DFT results

bare Ru(0001), surface Ru atom (bonded to 9 Ru, and to N and Ti of the adsorbate; 0.1 Å above the adsorbate-free surface's top heavy atom; one of 2 alike) beside the adsorbed product of the step Ti(NMe2)4 → Ti(NMe2)3* + NMe2*, coverage 0.99 per nm² by RPBE ΔSCF on r²SCAN+rVV10 geometries (remark: its lab check passed, but had no case like this; the product may have lower forms) -> Ru 3d5/2 binding energy (referenced to the Fermi level, calibrated to one measured line) 279.84 eV, Ru 3d5/2 binding energy shift relative to the substrate peak -0.16 eV
bare (110) face of RuAl, surface Ru atom (bonded to 6 Al and 4 Ru, and to O and C of the adsorbate; 0.1 Å above the adsorbate-free surface's top heavy atom; one of 2 alike) beside intact adsorbed CoCp(CO)2, coverage 1.00 per nm² by RPBE ΔSCF on r²SCAN+rVV10 geometries (remark: its lab check passed, but had no case like this; its calibration, in a metal, may not carry over) -> Ru 3d5/2 binding energy (referenced to the Fermi level, calibrated to one measured line) 278.90 eV